crystal  symmetry  system  theory  remark  result
Ru  Fm-3m  constant hydrostatic P = 4 GPa, tension ∥ [100], other σij relaxed, σ and ε referenced to the state under P alone  r2SCAN  past the first instability in r2SCAN  interatomic distance for the most elongated Ru–Ru neighbor pair under 7.5% tensile strain 2.741 angstrom; interatomic distance for the most elongated Ru–Ru neighbor pair under 10% tensile strain 2.769 angstrom; interatomic distance for the most elongated Ru–Ru neighbor pair under 12.5% tensile strain 2.798 angstrom; interatomic distance for the most elongated Ru–Ru neighbor pair under 15% tensile strain 2.829 angstrom; interatomic distance for the most elongated Ru–Ru neighbor pair under 17.5% tensile strain 2.859 angstrom; interatomic distance for the most elongated Ru–Ru neighbor pair under 20% tensile strain 2.891 angstrom
RuSi  Pm-3m  fully relaxed (123)[-1-11] shear deformation  r2SCAN  past the first instability in r2SCAN  d(Ru–Ru) (most elongated Ru–Ru bond, shear strain γ = 17.5%) 3.160 angstrom; d(Ru–Ru) (most elongated Ru–Ru bond, shear strain γ = 21%) 3.223 angstrom; d(Ru–Ru) (most elongated Ru–Ru bond, shear strain γ = 24.5%) 3.288 angstrom